Computed values

kesterite-type Cu$_2$ZnSnS$_4$, biaxial ε$_∥$ = +1.6%, (001) plane; PBEsol (remark: doubtful: the gap is so narrow that the bands may be crossed or inverted); computed band gap 0.05 eV
wurtzite InN, biaxial ε$_∥$ = +0.5%, (0001) plane; PBE0; computed band gap 1.41 eV [lab value: unstrained InN (P63mc): band gap = 0.7 eV (approximate)]